At the r2SCAN+rVV10 level, Na2OsBr6 (P2_1/c) shows an average volume of sodium atoms by Bader partitioning of 9.9 Å³, an average volume of osmium atoms by Bader partitioning of 15.5 Å³ and an average volume of bromine atoms by Bader partitioning of 34.2 Å³.

At the r²SCAN level, Ca5MgGa6 (Immm) shows an average volume of calcium atoms by Bader partitioning of 14.9 Å³, an average volume of magnesium atoms by Bader partitioning of 7.0 Å³ and an average volume of gallium atoms by Bader partitioning of 32.7 Å³.